DFT results

r2SCAN run on Hf5CoSn3 (P63/mcm) finished: average partial charge on hafnium by Bader partitioning = 1.18 e, average partial charge on cobalt by Bader partitioning = -1.47 e, average partial charge on tin by Bader partitioning = -1.48 e
r2SCAN run on CaY6S8 (Fm-3m, #225) finished: CIE L* = 49, a* coordinate in CIELAB color space = 43, CIE 1976 b* coordinate = 39, metric chroma C*_ab = 58
r2SCAN+rVV10 run on NaSn2As2 (R-3m) finished: electronic density of states at the Fermi level N(E_F) = 0.30 per eV per atom
r2SCAN run on Ca3Ag7Zn4 (C2/m) finished: ρ × λ (worst axis) = 20.8 ×10⁻¹⁶ Ω m²
r2SCAN run on Ba4PtTi3O12 (P3m1, #156) finished: Bader volume averaged over Ba sites = 21.3 Å³, Bader volume averaged over Pt sites = 12.0 Å³, Bader volume averaged over Ti sites = 6.9 Å³, Bader volume averaged over O sites = 12.4 Å³
r2SCAN+U run on ZnFeO(BO3) (Pmc2_1, #26) finished: enthalpy of formation = -2.04 eV atom⁻¹
r2SCAN run on Ba2HgB2S6 (C2/m) finished: electron effective mass m* = 0.55 m0
r2SCAN+rVV10 shifted to the HSE06 gap run on PbF4 (I4/mmm, #139) finished: lowest photon energy with direct absorption coefficient α_dir ≥ 1 μm⁻¹ = 4.29 eV, calculated absorption onset relative to the band gap = 0.45 eV, lowest photon energy with direct absorption coefficient α_dir ≥ 10 μm⁻¹ = 4.93 eV, α at 589 nm (direct transitions only) = 0.00 per μm, maximum theoretical PV efficiency for a 0.5-micrometer-thick absorber (direct absorption only) = 0.0 %
r2SCAN run on L21 Ru2TiGa finished: average partial charge on ruthenium by Bader partitioning = -0.88 e, average partial charge on titanium by Bader partitioning = 1.46 e, average partial charge on gallium by Bader partitioning = 0.30 e
HSE06 run on C10H8N4O2 (P2_1/c, #14) finished: calculated energy gap = 2.29 eV
r2SCAN shifted to the HSE06 gap run on Sr2H2Po (I4/mmm, #139) finished: ordinary refractive index at 589 nm = 2.60, refractive index n_c at 589 nm = 2.63
r2SCAN+rVV10 run on MgBi3 (Imm2) finished: enthalpy of formation = 0.02 eV atom⁻¹